With r²SCAN, we obtain for Pd₂Si₄W₃ [No. 12] an average nearest-neighbor distance at the 14-coordinate Pd site of 2.839 Å.
Calculations on HfO₄Zr [No. 88] with PBE yield a cell volume per atom of 11.4 A^3/atom.